Q: What does r²SCAN+rVV10 give for the band of the O-H stretch of weakly hydrogen-bonded OH bonded to Si (3 modes per cell) at the reacting site before the step Mg-O-H* + HfCl4 → Mg-O-HfCl3* + HCl (earlier: MgCp2 binds at O-H and loses Cp as CpH, then H2O replaces the grafted group's Cp with OH, releasing CpH) on α-cristobalite SiO2(101) with 4.9 single silanols per nm² (1.6 nm² cell) (remark: such values missed their lab check in r2SCAN+rVV10; other bonds also changed, which the equation doesn't show)?
A: The lowest harmonic normal-mode frequency within the band is 3638 cm-1, the harmonic wavenumber of the highest mode in the band is 3689 cm-1, the harmonic frequency (E ⊥ surface) is 3674 cm-1 and the infrared absorption wavenumber (harmonic approx., in-plane field) is 3658 cm-1.

Q: What does r²SCAN+rVV10 give for the band of the Si-H stretch of SiH bonded to three Si (3 modes per cell) at the reacting site after the step Si-H* + Hf(OMe)4 → Si-Hf(OMe)3* + MeOH on (2×1)-reconstructed Si(100) surface with each dimer atom capped by a single H (1.2 nm² supercell) (remark: the product may have lower forms)?
A: The lowest harmonic normal-mode frequency within the band is 2124 cm-1 and the harmonic wavenumber of the highest mode in the band is 2139 cm-1.